Computed values

crystal & symmetry & functional & remark & ΔH$_f$ [eV per atom] & measured \\
\hline
monoclinic Na$_3$Cu$_2$AuC$_6$ & #12 & PBEsol+SOC & doubtful: it includes the strain energy of another functional's geometry & 0.4 & - \\
tetragonal MnPt$_5$Fe$_2$ & #139 & r2SCAN meta-GGA & not the ground state & -0.4 & - \\
monoclinic Th$_3$S$_3$H$_3$IBr$_2$ & #8 & SevenNet-0+D3(BJ) (machine-learned potential) & doubtful: it relaxed to a cell whose proportions differ from the given one's by over 8% & -1.6 & - \\
tetragonal silver tetrathiophosphate (Ag$_3$PS$_4$) & #121 & BEEF-vdW & - & -0.2 & - \\
In3Ga2P2As3 & C2 & r2SCAN meta-GGA & - & -0.4 & - \\
Cd4S3Te & P-4m2 & PET-OMat-S (machine-learned potential) & - & -0.6 & - \\
orthorhombic ordered KCaI$_{2.5}$Br$_{0.5}$ & #38 & HSE06 hybrid DFT & - & -1.9 & - \\
BaWO4 & I41/amd & r2SCAN meta-GGA & - & -2.8 & BaWO4 (I41/a): formation enthalpy -407.7 kcal/mol (298 K) \\
tetragonal Ca$_2$La$_4$Sn$_2$CN & #139 & SevenNet-l3i5 (machine-learned potential) & - & -0.8 & - \\
MgCdZn2O4 & R3m & DFT (PBEsol) & - & -1.6 & - \\
hexagonal YAuSn & #186 & optB86b-vdW & - & -0.9 & - \\
CsIrS2 & R-3m & MACE-MPA-0 (machine-learned potential) & - & -0.3 & - \\
tetragonal YScGa$_2$N$_4$ & #99 & MACE-MPA-0 (machine-learned potential) & - & -0.9 & - \\
Fr2Se3 & Cmc21 & r2SCAN meta-GGA & - & -0.9 & - \\
SnCu & P6/mmm & DFT-LDA & - & 0.1 & - \\
orthorhombic ordered Hf$_{0.25}$Ti$_{0.75}$N & #25 & MS0 & doubtful: it includes the strain energy of another functional's geometry & -1.7 & - \\
rhombohedral trinickel boride (Ni$_3$B) & #167 & WC & doubtful: it includes the strain energy of another functional's geometry & -0.1 & Ni3B (orthorhombic, Pnma): formation enthalpy -88.9 kJ/mol (298 K) \\
tetragonal Ti$_3$MoWAl & #139 & HSE06 hybrid DFT & - & -0.2 & - \\
tetragonal Ag$_2$HgSnS$_4$ & #121 & DFT-LDA & - & -0.3 & - \\
cubic ZrAgZn$_2$ & #225 & mBEEF & - & -0.2 & - \\
orthorhombic ordered In$_{0.5}$Ga$_{0.25}$Al$_{0.25}$P & #25 & r2SCAN meta-GGA & - & -0.5 & - \\
monoclinic KRbLaYTe$_2$S$_2$ & #10 & r2SCAN meta-GGA & - & -1.9 & - \\
tetragonal YPd$_5$Ge & #123 & DFT (PBEsol) & - & -0.7 & - \\
tetragonal Co$_2$Ni$_3$Ag & #123 & r2SCAN meta-GGA & - & 0.1 & - \\